Calculated properties

Q: What does HSE06 ΔSCF on r2SCAN+rVV10 geometries give for a surface Hf atom (bonded to 6 O, and to I of the adsorbate; 1.6 Å below the adsorbate-free surface's top heavy atom; one of 3 alike) beside intact adsorbed TiI4 on surface-hydroxylated m-HfO2(-111) (2.3 OH_t and 2.3 OH_br per nm²) (adsorbed at a surface density of 0.76 × 10¹⁴ per cm²) (remark: its lab check passed, but had no case like this; its calibration, in a metal, may not carry over; a bond of the surface opens; less sure for a transition metal in a compound)?
A: The core-level Hf 4f7/2 binding energy (from the vacuum level of the adsorbate-free surface, calibrated to one measured line) is 21.49 eV.